Computed values

## zinc-blende CdTe, In–Na defect pair (In_Cd–Na_Cd), charge 0, atom: Te with 1 In at 2.78 Å, 2 Cd at 2.85 Å and 1 Na at 2.98 Å, 2.8 Å from the defect
PBEsol ΔSCF on r2SCAN geometries results
remark: such values missed their lab check, which had only other elements
core-level Te 3d binding-energy shift (relative to the perfect crystal): -0.04 eV

## a-In–Ga–Zn–O with cation ratio In:Ga:Zn = 1:1:2, O atom (bonded to 2 Ga and 1 Zn; 3.52 Å from the defect) at an O vacancy (charge +2; the missing O was bonded to 2 Ga and 1 Zn; nearest metals Zn at 2.6 Å, Ga at 2.9 Å, Ga at 3.0 Å, Zn at 3.1 Å and Zn at 3.2 Å)
DFT-r2SCAN results
remark: such values missed their lab check; a learned potential made the glass; includes a lasting rearrangement of the glass
quadrupole coupling C_Q of ¹⁷O: 4.72 MHz
field-gradient asymmetry η: 0.59

## the fifth transition state in the aqueous cleavage of the Ge-N bond of GeF3-NHGe(OH)3 (a cluster model of the oxidised surface of a nitride of Ge) by acid hydrolysis with H3O⁺, 3 further explicit waters, etchant at 1 mol/L, associative path; at this point: Ge-N breaks
B3LYP-D4/C-PCM results
Ge-N distance (bond to the leaving group): 3.386 Å
magnitude of the imaginary frequency: 46 cm-1

## Ir(111) surface with a 1/4 ML (2×2) oxygen overlayer in fcc hollow sites, O atom (in Cl3OW; bonded to W) of reacted WOCl4 (split into Cl3OW (on Ir and O) and Cl (on Ir)), surface concentration Γ = 0.98 nm⁻²
r2SCAN ΔSCF on r2SCAN+rVV10 geometries results
remark: its lab check passed, but had no case like this; other products may be lower
core-level O 1s binding energy (from the Fermi level, calibrated to one measured line): 530.33 eV

## wurtzite AlN in P63mc, #186, B–Ge defect pair (B_Al–Ge_Al), q = 0, S = 1/2, approximately C1 symmetry
DD-PBE0 on HSE06 geometries results
remark: this charge is never the stable one
net spin on all the Al atoms: 0.14 electrons
net spin on all the B atoms: 0.02 electrons
net spin on all the Ge atoms: 0.29 electrons
net spin on all the N atoms: 0.55 electrons

## H-terminated Si(111) (initially one H per surface Si) with 0.9 H atoms per nm² replaced by I, recoil ejection of SiI from the surface, SiI recoiling as a unit along the outward normal, bound to the surface by 3 Si–Si bonds, its Si initially 2.49 Å below the uppermost atom, 1.15 nm² supercell at 0 K
DFT-r2SCAN results
mean length of its Si-Si bonds to the surface (before the kick): 2.34 Å
Si-I bond length within the group (before the kick): 2.49 Å
total Bader charge of the group (before the kick): -0.31 e

## prereactive complex in the gas-phase abstraction reaction of F atoms with Ga(CH3)3 forming Ga(CH2)(CH3)2 and HF, spin multiplicity 2
ωB97M-V//ωB97X-D3(BJ) results
remark: not checked against measurements
enthalpy at 298 K relative to the separated reactants: -271.0 kJ/mol

## the reaction Mo(PF3)6(g) + 2 SiH2I2(g) → MoSi2(s) + 6 PF3(g) + 4 HI(g)
optB88-vdW//rev-vdW-DF2 results
remark: this method missed its lab check, putting depositions too far uphill
reaction free energy with each gas at 1 bar (200 °C): -1.13 eV
reaction free energy with each gas at 1 bar (300 °C): -2.18 eV
reaction free energy with each gas at 1 bar (400 °C): -3.21 eV

## a free-standing (101) film of 5 cation layers cut from tetragonal (P42/nmc) ZrO2, indexed on a 3.6 × 3.6 × 5.2 Å cell, with 4 × (O replaced by NH) on each face per 45 Å² cell
r2SCAN+rVV10 results
remark: not checked against measurements; sensitive to the arrangement of H
mean bond length of O bound to 4 cations (at the face with the lower vacuum level): 2.21 Å
mean Bader charge of O bound to 4 cations (at the face with the lower vacuum level): -1.36 e

## oxygen vacancy (V_O) in amorphous indium gallium tin oxide with In:Ga:Sn = 1:1:1, averaged over 3 sites whose O site has 3 In and 1 Sn neighbours, Fermi energy at the CBM, μ taken from ½O2
DFT-HSE06 results
remark: a learned potential made the glass; not checked against measurements
formation energy (charge +2): 2.28 eV

## monoclinic HfO2(010) between W(110) electrodes, O atom (bonded to 4 Hf at 2.12 to 2.29 Å; 4.0 Å from the defect's centre; 4.1 Å into the monoclinic HfO2(010) from the electrode's outer plane) at N on O's site (1.5 Å outside the electrode's outer plane) in a stack
PBEsol ΔSCF on r2SCAN geometries results
remark: atoms' shifts narrowly missed their lab check; one small model of the interface; atoms move off their sites
core-level O 1s binding-energy shift (relative to the same atom without the defect): -0.10 eV
initial-state part of the O 1s shift (relative to the same atom without the defect): -0.14 eV
final-state (screening) part of the O 1s shift (relative to the same atom without the defect): 0.04 eV

## hexagonal La2O3 in P-3m1, #164, Al–Ge defect pair (Al_La–Ge_La), charge -3, atom: Al with 4 O at 1.76 to 1.80 Å, part of the defect
HSE06 ΔSCF on r2SCAN geometries results
remark: such values missed their lab check, which had only other elements
core-level Al 2p binding-energy shift (relative to Al on La's site at charge 0): -0.47 eV

## GaN in P63mc, #186, primary Ga recoil, wurtzite, PKA bonded to 4 N, 192-atom supercell at 0 K, recoil direction [0.91 -0.22 -0.69 -1], 48° from the direction to a bonded neighbor, impact parameter 0.9 Å with the N atom 4.5 Å ahead, single trajectory at a PKA energy of 29.7 eV
r2SCAN molecular dynamics results
distance of the struck atom from its site (at 59.61 fs): 3.37 Å
distance of the struck atom from its site (at 87.02 fs): 3.43 Å
distance of the struck atom from its site (at 129.04 fs): 3.50 Å
distance of the struck atom from its site (at 195.19 fs): 3.49 Å
distance of the struck atom from its site (at 291.45 fs): 3.96 Å
distance of the struck atom from its site (at 433.42 fs): 4.56 Å

## a-In–Ga–Zn–O with cation ratio In:Ga:Zn = 5:1:3, Ga atom (bonded to 5 O; 3.05 Å from the defect) at interstitial H (charge -1; as a hydroxyl; nearest metals Zn at 2.5 Å, Zn at 2.8 Å, In at 2.8 Å, In at 2.8 Å and Zn at 2.8 Å)
HSE06 on r2SCAN geometries results
remark: such values missed their lab check; a learned potential made the glass; it may ionize in a larger cell; metals trap two of the electrons, and in HSE06 such forms are almost never as stable as charge +1; includes a lasting rearrangement of the glass
quadrupole coupling C_Q of ⁷¹Ga: -14.4 MHz

## α-Al2O3(0001) hydroxylated to 15.3 bridging OH/nm², reaction O-H* + GeMe4 → O-GeMe3* + CH4 (first ligand exchange), calculated in a cell of 1.37 square nanometers
r2SCAN+rVV10 results
zero-point correction to the activation barrier (from the adsorbed state): -0.07 eV
zero-point correction to the transition-state energy (relative to the separated reactants): -0.08 eV
zero-point correction to the adsorption energy before reaction: -0.01 eV
zero-point correction to the reaction energy (from the separated reactants to the separated products): -0.10 eV

## a-In–Ga–Zn–O with cation ratio In:Ga:Zn = 5:1:6, O atom (bonded to 4 In; 3.80 Å from the defect) at an O vacancy with one H 2.0 Å away (charge -1; as H on metal; the missing O was bonded to 1 In, 1 Ga and 1 Zn; the metals nearest to the vacant site are Zn at 1.6 Å, Ga at 1.7 Å, In at 2.3 Å, Zn at 3.4 Å and In at 3.4 Å)
LAK on r2SCAN geometries results
remark: such values missed their lab check; a learned potential made the glass; it may ionize in a larger cell; metals trap two of the electrons, and in HSE06 such forms are almost never as stable as charge +1
quadrupole coupling C_Q of ¹⁷O: 1.84 MHz

## antipolar orthorhombic (Pbca) ZrO2 doped with 6.25 cat.% Nd, charge-compensated by oxygen vacancies on 1.56% of the O sites, in-plane lattice fixed to the polar phase's (001) plane at -2% biaxial strain, most stable orientation of this phase, one Zr30Nd2O63 special quasirandom structure
r2SCAN+rVV10 results
mean Bader charge of Nd: 2.20 e
mean Bader charge of Zr: 2.68 e
mean Bader charge of O: -1.35 e

## a-Ga2O3, O atom (neighbours Ga at 1.81 Å (which has 4 O), Ga at 1.85 Å (5 O), Ga at 1.96 Å (3 O); 2.5 Å from the defect) at an O vacancy (charge 0; the missing O was bonded to 2 Ga; nearest metals Ga at 1.4 Å, Ga at 1.6 Å, Ga at 2.7 Å, Ga at 3.6 Å and Ga at 3.6 Å)
r2SCAN with half a core hole results
remark: such values missed their lab check; a learned potential made the glass
shift of the onset of the O K-edge absorption (relative to the same atom without the defect): -0.24 eV
shift of the centroid of the O K-edge absorption (relative to the same atom without the defect): -0.14 eV

## amorphous In-Zn-O with In:Zn = 1:2, O atom (bonded to 1 In and 3 Zn; 3.18 Å from the defect) at an O vacancy (charge +2; the missing O was bonded to 2 In and 1 Zn; nearest metals In at 2.1 Å, Zn at 2.2 Å, In at 2.3 Å, Zn at 2.6 Å and Zn at 3.2 Å)
DFT-r2SCAN results
remark: not checked against measurements; a learned potential made the glass; without the cell's charged background, about 0.2 eV higher per unit of positive charge; with the core hole its sign may differ
initial-state O 1s binding-energy shift (relative to its element's mean in the defect-free film): 0.41 eV
initial-state O 1s binding-energy shift (relative to the same atom without the defect): 0.15 eV

## TiSi2 in Fddd, #70, isolated 3.09 nm thick (010) slab, a < b < c setting, 45 atomic planes, Si-terminated top and bottom, as-cut spacing of 0.72 Å to the next Ti plane, 300 K, I ∥ [10-1]
RPBE on rescaled r2SCAN geometries results
remark: not checked against measurements
ballistic conductance per width (Fermi level shifted by -0.2 eV): 20.1 G₀/nm
ballistic conductance per width (Fermi level shifted by -0.1 eV): 20.1 G₀/nm
ballistic conductance per width (Fermi level shifted by +0.1 eV): 17.6 G₀/nm
ballistic conductance per width (Fermi level shifted by +0.2 eV): 16.3 G₀/nm

## gaseous SnMeI, name: iodo(methyl)tin
G0W0@ωB97X-D3(BJ)//ωB97X-D3(BJ) results
binding energy of occupied level 1 (counted from the highest, with levels of like energy grouped): 8.5 eV

## luzonite-type Ga3AlAs4, Sn substitutional on As (Sn_As), ordered alloy
DFT-HSE06 results
remark: a charge may not be stable; not checked against measurements
highest stable charge: 1 e

## amorphous In-Zn-O with In:Zn = 2:1, O atom (bonded to 3 In and 2 Zn; 3.07 Å from the defect) at an O vacancy (charge +2; the missing O was bonded to 4 In and 1 Zn; nearest metals In at 2.3 Å, In at 2.3 Å, Zn at 2.4 Å, In at 2.4 Å and In at 2.5 Å)
LAK on r2SCAN geometries results
remark: such values missed their lab check; a learned potential made the glass
quadrupole coupling C_Q of ¹⁷O: -1.57 MHz

## the reaction Rh(EtCp)(chd)* + O* → Rh(chd)* + cyclo[C(CH2CH3)(O)CHCHCHCH]* on Rh(211) precovered with 7.9 O per nm², 1.78 nm² cell, chd: 1,3-cyclohexadiene
harmonic transition-state theory on r2SCAN+rVV10//rev-vdW-DF2 results
remark: the same calculation in rev-vdW-DF2 missed its lab check on clean surfaces' barriers; the layer rearranges into a higher form than its reference, and a lower one may exist; an adsorbate's ring lies on the surface, and has nearly left its metal; the surface itself rearranges; DFT didn't follow the whole path; the slab's lower magnetic state isn't used; may be too fast, as any rise to the separated fragments isn't counted
log10 of the forward rate constant in s⁻¹ (200 °C, per site at unit coverages): -4.6
log10 of the forward rate constant in s⁻¹ (300 °C, per site at unit coverages): -1.5
log10 of the forward rate constant in s⁻¹ (400 °C, per site at unit coverages): 0.7